Simulation summary

Compound & Symmetry & System & Method & Remark & Energy of cleavage [J m⁻²] \\
\hline
CuAsF5 & C2/c & two-dimensional (2D) nanosheet, 2L & r2SCAN+D4 & not the ground state & 0.39 \\
HfZrS3Se & C2/m & two-dimensional (2D) nanosheet, 2L & r2SCAN+D3(BJ) & - & 0.35 \\
InGaSTe & P-3m1 & two-dimensional (2D) nanosheet, thickness 1 layer & MACE-MPA-0+D3(BJ) (machine-learned potential) & - & 0.35 \\
W5S7Se3 & Cm & two-dimensional (2D) nanosheet, 2L & rVV10 & - & 0.48 \\
TaS2H & R3m & two-dimensional (2D) nanosheet, 4L & r2SCAN+D3(BJ) & - & 0.44 \\
LiZnCl3 & C2/m & two-dimensional (2D) nanosheet, thickness 1 layer & r2SCAN+D3(BJ) & - & 0.21 \\
ScTaS4 & P2/m & sheet, 2 layers & r2SCAN+D3(BJ) & - & 0.39 \\
CaC12 & P6/mmm & two-dimensional (2D) nanosheet, 2L & vdW-DF-C09 & - & 0.74 \\
AlPSiS & P3m1 & two-dimensional (2D) nanosheet, thickness 1 layer & LDA & - & 0.14 \\
SrPb2O2Cl2 & C2/m & two-dimensional (2D) nanosheet, 2L & rVV10 & - & 0.40 \\
CuBi & Pmma & sheet, 1 layer & LDA & - & 0.33 \\
Po2Bi2S & R-3m & two-dimensional (2D) nanosheet, 2L & rev-vdW-DF2 & - & 0.34 \\
SnPt2S2Se4 & C2/m & two-dimensional (2D) nanosheet, thickness 1 layer & HSE06+D3 & - & 0.28 \\
Sb2S2Te & R-3m & two-dimensional (2D) nanosheet, 2L & rev-vdW-DF2 & - & 0.34 \\
Sb2SSe2 & R-3m & sheet, 2 layers & PET-OMat-S+D3(BJ) (machine-learned potential) & - & 0.34 \\
CaOBr & C2/m & two-dimensional (2D) nanosheet, thickness 1 layer & HSE06+D3 & - & 0.15 \\
HfTaS2Se2 & Cm & sheet, 2 layers & r2SCAN+D3(BJ) & - & 0.42 \\
SnHgSe2 & R3m & two-dimensional (2D) nanosheet, 3L & r2SCAN+D3(BJ) & - & 0.39 \\
Bi2O2ClBr & P4mm & sheet, 2 layers & rev-vdW-DF2 & - & 0.34 \\
Hf3Zr2SSe9 & Cm & sheet, 2 layers & rVV10 & - & 0.41 \\
InGaSe2 & P3m1 & two-dimensional (2D) nanosheet, thickness 1 layer & PET-OMAD-S+D3(BJ) (machine-learned potential) & - & 0.49 \\
BaPb2C2O6F2 & R-3m & sheet, 2 layers & r2SCAN+rVV10 & - & 0.50 \\
Na2TcI6 & R-3 & two-dimensional (2D) nanosheet, 3L & r2SCAN+rVV10 & - & 0.24 \\
HfZrS2Te2 & P2/m & two-dimensional (2D) nanosheet, 3L & rVV10 & - & 0.42 \\